DFT results

Q: What does r²SCAN give for Y3Au4Zn7 [C2/m]?
A: The plasma frequency is 3.80 eV, the square root of the mean-square Fermi velocity is 4.84 ×10⁵ m/s, the product of electrical resistivity ρ and carrier mean free path λ is 18.1 ×10⁻¹⁶ Ω m², the minimum plasma energy ħω_p is 3.00 eV, the largest principal plasma frequency is 4.57 eV and the ρλ product along the best axis is 13.2 ×10⁻¹⁶ Ω m².